DFT results

crystal; space group; case; theory; result; experimental value
Pd2P3S; #60; -; HSE06; computed bandgap energy 1.4 eV; -
2H-CuAlO2; P63/mmc; temperature: 600, bands: hse06, doping: 21; Boltzmann transport with scattering in proportion to the density of states (r2SCAN's bands fitted to HSE06's, with spin-orbit coupling); "n-type Seebeck coefficient S (n = 10²¹ cm⁻³, T = 600 K, τ⁻¹ ∝ DOS) -8 uV/K; Seebeck coefficient at 600 K and a hole concentration of 10²¹ cm⁻³ with a scattering rate proportional to the density of states 317 uV/K"; -
LiHfS2; #227; -; r2SCAN, from the optical spectrum; intraband plasma frequency 3.82 eV; -
LiCa3Mg5P5S; P3m1; -; HSE06; ΔEf -1.2 eV/atom; -
BeIn6As4Se4; #111; -; TASK; computed Eg,dir^TASK − Eg,fund^TASK 0.00 eV; -
PtAu4H; #166; -; r2SCAN+D4; computed bandgap energy 0.0 eV; -
TaNbMn2Co4; #123; -; r2SCAN; "theoretical density 9.73 g cm⁻³; ΔE vs. competing phases 0 meV atom⁻¹; energy of cohesion 5.23 eV/atom; Fermi-level density of states 0.49 per eV per atom"; -
Zn3Be2S5; Cm; bands: hse06, direction: fastest, kelvin: 300, field: 100, length: 50; ensemble Monte Carlo (on r2SCAN's valleys corrected by HSE06); "electron peak velocity v_peak 1.60 10⁷ cm/s; E-field to attain 90% of max. electron velocity 120 kV/cm; electron drift velocity reduction from E_peak to 2E_peak 16 %; electron vd (100 kV/cm) 1.33 10⁷ cm/s; electron ⟨E⟩ at 100 kV/cm 0.085 eV; average electron transit velocity for the first 50 nm traveled in a 100 kV/cm field 1.27 10⁷ cm/s"; -
Cd4Sb3As; #4; -; r2SCAN+rVV10; ΔEf -0.1 eV/atom; -
ScHfZrN3; #156; -; r2SCAN; compression modulus 249 GPa; -
Ca5Ge3; I4/mcm; -; PBEsol; total magnetic moment per atom 0.0 μB per atom; -
CsCuS2; Cmcm; -; r2SCAN; "theoretical density 3.19 g cm⁻³; energy of cohesion 3.34 eV/atom"; -
Mg3ZrNi8Ga3Ge; Pm-3m; -; r2SCAN; V/N 13 Å³/atom; -
SrNdGaGeO6; #2; -; r2SCAN; modulus of rigidity 90 GPa; -
Mo3RuAl5B3; Cmcm; -; r2SCAN; "theoretical density 6.36 g cm⁻³; ΔE vs. competing phases 6 meV atom⁻¹; energy of cohesion 5.52 eV/atom; Fermi-level density of states 0.20 per eV per atom"; -
GeSe (germanium selenide); #36; wavelength: 2000; HSE06 with independent particles, at 2000 nm; "index of refraction at λ = 2000 nm (HSE06, if hν is below the direct bandgap) 4.59; refractive-index anisotropy Δn at 2000 nm from the HSE06 electronic structure (when below the direct energy gap) 0.882"; -
Ba3Al6Si2O16(021) surface; #5; -; PBEsol; γ_surf 1.3 J/m²; -
Co4AlB4; #71; -; r2SCAN; "largest atomic magnetic moment 0.46 Bohr magnetons; μ_0M_s 0.00 T; absolute DOS spin polarization at EF 0.00 %; FM stabilisation energy against the most favourable competing order -5 meV per magnetic atom"; -
LiNiAl4As2; #166; spin-orbit: if heavy; r2SCAN; 300 K resistivity of 8-nm-wide square nanowires from r2SCAN, corrected for spin-orbit interaction where applicable 35.5 μΩ·cm; -
TiNbTe; P4/nmm; -; r2SCAN+rVV10; V/N 21 Å³/atom; -
SrCaAlGeO6; #216; -; G0W0@r2SCAN; "reduction in band dispersion at EF by G₀W₀ corrections to r²SCAN 12 %; occupied bandwidth from G₀W₀ on top of r²SCAN 7.31 eV; Z(EF) from r2SCAN-based G0W0 0.49"; -
ScRuNOF6; Imm2; -; optB86b-vdW; V/N 16 Å³/atom; -
Hf3Ti2B8N; P-6m2; -; r2SCAN; total magnetic moment per atom 0.0 μB per atom; -
Y2O3; P-3m1; temperature: 300, grain: 20; Boltzmann equation in PET-MAD, on a structure that the potential relaxed and DFT didn't; "direction-averaged lattice thermal conductivity at 300 K from the phonon BTE with a machine-learning interatomic potential 5.37 W/(m K); lattice contribution to the thermal conductivity at 300 K, maximum over all directions (Boltzmann transport, machine-learnt potential) 5.41 W/(m K); lattice thermal conductivity along the least conductive direction at 300 K (BTE, machine-learned potential) 5.28 W/(m K); ratio of maximum to minimum directional lattice thermal conductivity at 300 K from the Boltzmann transport equation with a machine learning interatomic potential 1.03; Tr(κL)/3 of the isotope-pure crystal at 300 K from the phonon Boltzmann equation with an ML interatomic potential 5.38 W/(m K); average phonon broadening relative to mode frequency at 300 K from the BTE with a machine-learning force field 3.90 %"; Y2O3 (Ia-3): thermal conductivity = 13 W/(m K) (ceramic, 298 K, laser flash)